ZnBeSe2 in P-4m2
functional: DFT (r2SCAN)
electron density of states mass: 0.27 m_e
effective density of conduction states at 300 K: 3.5e+18 per cm³
distance to the next conduction band: 0.14 eV
hole mass: 0.55 m_e
hole density of states mass: 1.2 m_e
effective density of valence states at 300 K: 3.4e+19 per cm³